Computed values

Crystal, Symmetry, Case, Method, Remark, Result
rock-salt TiC, Fm-3m, -, r2SCAN, -, average DOS within approximately ±0.4 eV of the Fermi level 0.138 states/eV per atom
Fe₃Zr₂Ge, P6₃/mmc, "-3.6% biaxial strain in the (0001) plane, other dimensions held", r2SCAN, doubtful, strain energy 49.53 meV per atom; half-trace of the in-plane stress tensor (compression negative) -16.19 GPa
SrB₂SnO₆, R3̄, on the lattice of CaB2SnO6, PBE, -, static k value 9.7
H₂SnWO₆, R3̄, -, PBEsol, -, computed minimum direct energy gap 2.587 eV
SnHfSr₂O₆, I4/m, -, LDA, without LO-TO splitting, top zone-centre optical mode 817 cm^-1
ordered AlP₀.₂₅As₀.₅Sb₀.₂₅, Pmm2, +2.4% uniaxial strain along [100], PBEsol, -, maximum distance from Sb to its first-shell neighbors 2.645 Å; average transverse strain -0.638 %
ordered Hf₀.₇₅Zr₀.₂₅O₂, Amm2, -, PET-OMat-S (machine-learned potential), -, volume 11.3 Å^3/atom
hexagonal nickel monotelluride, -, -1.5% biaxial strain in the (0001) plane, PW91, -, computed electronic band gap 0.00 eV
ordered KCl₀.₇₅Br₀.₂₅, R3̄m, +3% biaxial strain in the (0001) plane, PBEsol, -, harmonic average of the effective mass of holes over crystal directions 2.363 mₑ; strain energy 4.178 meV per atom; half-trace of the in-plane stress tensor (compression negative) 0.688 GPa
PdHfSi₂, Pmma, -, SevenNet-l3i5 (machine-learned potential), -, lowest Γ-point phonon frequency excluding acoustic modes (imaginary reported as negative) 59.49 cm^-1
tungsten(IV) sulfide, -, two-dimensional structure, HSE06, -, conduction band minimum below the vacuum level 3.56 eV
ordered Hf₀.₅Ti₀.₅O₂, Pc, -, MACE-MPA-0 (machine-learned potential), -, volume 11.1 Å^3/atom
ordered In₀.₅Ga₀.₅Se₀.₅Te₀.₅, R3m, +0.5% biaxial strain in the (0001) plane, PET-OMAD-S+D3(BJ) (machine-learned potential), without LO-TO splitting, top zone-centre optical mode 249 cm^-1
MoNbSe₂Te₂, P3m1, -, PBE+D3(BJ), -, ρ_calc 7.396 g/cc; ⟨dNN⟩ 2.624 Å; unit-cell edge length a 3.446 Å; cell parameter along the c axis 13.14 Å; mean bond length between the Nb site and its 6 nearest neighbours 2.676 Å
NbTi₄N₅, R3̄m, "+1.5% uniaxial strain along [11-20], other dimensions held", PET-MAD-S 1.6 (machine-learned potential), -, strain energy 2.763 meV per atom; uniaxial normal stress (compression negative) 6.043 GPa
ScB₄As₅, R3m, -, PBEsol, -, volume 15.4 Å^3/atom